First-principles data

crystal & system & functional & charge of the central W in Knizia's intrinsic atomic orbital scheme [e] & leaving O atom charge (IAO) [e] \\
\hline
third transition state (TS3) in the mechanism by which H$_{2}$SO$_{4}$ breaks the W–O bond of WO$_{2}$(OH)-OWO$_{2}$OH (a cluster representing WO$_{3}$) in water & 3 further explicit waters, etchant at 1 mol/L, its parts already together, a path on which the metal first binds the new group; at this point: W-O breaks & ωB97M-V/SMD//B3LYP-D4 & 2.09 & -0.72 \\